DFT results

Crystal	Symmetry	Case	Method	Remark	Result
W2C	No. 162	substitutional Cd on the C site, energetically preferred site among the inequivalent ones	RPBE on r2SCAN geometries	not checked against measurements	solution energy of Cd relative to bulk Cd and diamond 7.25 eV
ZrN	No. 225	Mg at an interstitial site	PBEsol on r2SCAN geometries	not checked against measurements	dissolution energy of Mg, referenced to bulk Mg 8.61 eV
silicon-rich hydrogenated amorphous silicon nitride (SiN:H) with 13% H (modelled as Si52N56H16)	-	one H2 molecule, at one cell's lowest site, centred 2.09 Å from the nearest atom of the undisturbed glass, closest contact H to H 2.10 Å	r2SCAN+rVV10	not checked against measurements; the glass is a bond-switching model	solution energy (relative to the free gas, negative if bound) 0.02 eV; ΔZPE of dissolution 0.09 eV
TaSi2	P6222	Hf on Ta's site	RPBE on r2SCAN geometries	not checked against measurements	solution energy of Hf relative to bulk Hf and bulk Ta -0.06 eV
V2N	P-31m	Ag on N's site, the lowest of the inequivalent sites	RPBE on r2SCAN geometries	not checked against measurements	solution energy of Ag relative to bulk Ag and N2 8.12 eV
interstitially incorporated Mo in amorphous GeSe	-	total charge +2, EF halfway between the band edges, sample mean over cells with the metal at each cell's lowest-energy site	DD-PBE0 on r2SCAN geometries	not checked against measurements; a learned potential made the glass; an electronic state is unsure	incorporation energy relative to an isolated Mo atom -5.18 eV
Ta2C	P-3m1	interstitial Na	DFT (r2SCAN)	not checked against measurements	dissolution energy of Na, referenced to bulk Na 8.52 eV
an extra W atom in amorphous Zr2Al2O7	-	charge +5, Fermi level at mid-gap, mean over cells' lowest sites	r2SCAN+rVV10 on r2SCAN geometries	not checked against measurements; a learned potential made the glass	heat of solution relative to bulk W 1.67 eV; incorporation energy relative to an isolated W atom -6.69 eV